DFT results

formula & system & method & remark & Fermi contact term of the ¹¹⁹Sn hyperfine interaction [MHz] & anisotropic ¹¹⁹Sn hyperfine coupling constant b (A∥ = a + 2b) [MHz] \\
\hline
tetragonal rutile SnO2 & yttrium incorporated on the tin sublattice, charge 0, spin 1/2, about Cs symmetry, nucleus: Sn with 6 O at 2.06 to 2.08 Å, 4.74 Å from the atom with the most spin, mean of 2 alike & DD-PBE0 on HSE06 geometries & the isotropic part lacks core polarization & 19.0 & -0.95 \\